First-principles data

We ran transition-state theory on r2SCAN+rVV10 on the reaction Si-O + H2 → Si-H + H-O of one molecule with one Si-O bond in a-La2Si2O7 (attack at Si with 4 O nearest neighbors, breaking a typical 1.61 Å bond to O, which has 1 Si and 2 La neighbors and bond angles of 100° and 143° with that bond) (remark: not checked against measurements; a learned potential made the glass; may be several orders of magnitude too high; the search is unsure in glasses with a metal; the attacked bond doesn't fully break; no tunnelling or back reaction) and found that its log10 of the rate per bond in s⁻¹ (in equilibrium with the gas at 1 bar, 25 °C) is -35.7.